Calculated properties

[r2SCAN] Mg3CdZn2O6 (P3m1): cell volume per atom = 12.5 Å^3/atom
[PET-MAD-S 1.6 (machine-learned potential)] ordered Sn0.5Si1.5GeC (Pmm2), (100)-plane biaxial strain: -2.4% (remark: doubtful: it relaxed to a cell whose proportions differ from the given one's by over 8%): E_strained − E_unstrained = 12.45 meV atom⁻¹, mean in-plane stress (negative in compression) = -4.718 GPa